Crystal; Space group; System; Method; Mean distance to the nearest neighbour [Å]; Distance between the film's outermost nuclei [Å]; Shortest distance between two atoms [Å]
orthorhombic CsCNS; Pnma; (1 0 0) slab, slab thickness = 4.1 Å; r2SCAN; 1.770; 3.856; 1.185
rhombohedral Cu3Ni; R-3m; (11-20) slab, slab thickness = 7.4 Å; LDA; 2.384; 6.052; 2.307
Pt4GeSi; C2/m; (010) surface, 6.0 Å film; PBE; 2.439; 4.270; 2.360
InAlAsSb; P3m1; (11-20) surface, 8.6 Å film; PBEsol; 2.538; 7.124; 2.412